Q: What does transition-state theory on RPBE//r²SCAN+rVV10 give for the reaction Si2H6(g) + H* → Si2H5* + H2(g) (exchange with a surface group; the molecule's Si atom gives one of its own H atoms to the leaving group, and takes the surface's) at a surface Si atom on H-passivated Si(111) (1.15 nm² supercell) (remark: not checked against measurements)?
A: The log10 of the reaction rate per free site (s⁻¹) from the gas phase at 1 Torr and 400 °C is -12.0, the log10 of the reaction rate per free site (s⁻¹) from the gas phase at 1 Torr and 600 °C is -8.1, the log10 of the reaction rate per free site (s⁻¹) from the gas phase at 1 Torr and 800 °C is -5.6 and the log10 of the reaction rate per free site (s⁻¹) from the gas phase at 1 Torr and 1000 °C is -3.9.